Simulation summary

HfO2 [Pca21], Pd migration by the interstitial mechanism, polar orthorhombic, charge +2; r²SCAN; migration energy (Em) parallel to [0 0 1] 2.02 eV; Em in the (0 1 0) plane (upper bound) 2.12 eV; upper bound on the 3D migration barrier 3.79 eV